{"compound": "Sr2Pt2Cd", "space_group": "Immm", "system": "(100) surface, 6.8 Å film", "method": "GGA-PBE", "surface energy [J/m2]": 0.7}
{"compound": "cobalt(II) titanate", "space_group": "R-3", "system": "(0001) surface plane, 9.3 Å thick", "method": "GGA-PBE", "maximum local spin moment [μ_B]": 2.486}
{"compound": "Ga3P2As", "space_group": "Cm", "system": "neutral Li interstitial, 36-atom cell", "method": "PBE+D3(BJ)", "computed largest energy gap near the Fermi level [eV]": 1.314, "computed HOMO-LUMO gap [eV]": 0.000}
{"compound": "ordered Zr0.5Ti0.5GeSi", "space_group": "F222", "method": "GGA-PBE", "enthalpy of formation [eV/atom]": -0.5}
{"compound": "rutile titanium dioxide", "space_group": "P42/mnm", "system": "(1 0 0) surface plane, 6.9 Å thick", "method": "LDA", "surface energy [J/m2]": 1.3, "lab value": "TiO2 (rutile, P42/mnm): mean surface energy 2.2 J/m² (anhydrous surface)"}
{"compound": "AlVC2", "space_group": "P3m1", "system": "+2% biaxial strain in the (0001) plane, indexed on the ordered cell", "method": "GGA-PBEsol", "average DOS within approximately ±0.4 eV of the Fermi level [states/eV per atom]": 0.355}
{"compound": "Sc2InN3", "space_group": "P-3m1", "system": "(10-10) surface plane, 11.1 Å thick", "method": "GGA-PBEsol", "surface energy [J/m2]": 2.9}
{"compound": "Cs2AgCuO2", "space_group": "C2/m", "system": "(0 1 0) surface plane, 8.9 Å thick", "method": "revPBE", "computed minimum direct energy gap [eV]": 1.088}